Crystal, Case, Method, Remark, Result
Si(100)-(2×1):H with H–Si–Si–H dimers, "surface Si atom (bonded to H and 3 Si, and to Co of the adsorbate; 0.1 Å below the adsorbate-free surface's top heavy atom) beside the adsorbed product of the step Si-H* + CoCp(CO)2 → Si-Co(CO)2* + CpH, 0.85 nm⁻² coverage", r2SCAN ΔSCF on r2SCAN+rVV10 geometries, "its lab check passed, but had no case like this; the product may have lower forms", binding energy Eb of the silicon 2p3/2 level with respect to the vacuum level of the surface without adsorbates (calibrated to one measured line) 104.37 eV; Si 2p3/2 chemical shift referenced to the substrate's own Si 2p3/2 line 0.52 eV; ΔBE_initial(Si 2p3/2) vs. substrate peak 0.47 eV; core-hole screening contribution to the Si 2p3/2 BE shift relative to the substrate signal 0.05 eV
"bare, unpassivated (100) TiN", "Si atom (bonded to 2 Cl, and to N and Ti of the surface) of intact adsorbed SiCl2, 0.86 nm⁻² coverage", RPBE ΔSCF on r2SCAN+rVV10 geometries, "its lab check passed, but had no case like this", "Si 2p3/2 core-level binding energy (CLBE, Fermi-level reference, aligned to one measured peak) 101.07 eV"